Simulation summary

[PBE0-D3(BJ)] gas-phase reaction Sr(triaz)2 → Sr(triaz) + triaz, triaz: 1,3-diisopropyltriazenido: Sr-L bond length in the reactant (L = leaving ligand, bound through N) = 2.489 Å, total Wiberg-Mayer bond index to the leaving ligand = 0.40, sum of Bader atomic charges over the leaving ligand in the reactant = -0.82 e, electronic dissociation energy with fragments kept at their geometries in the reactant = 414 kJ mol⁻¹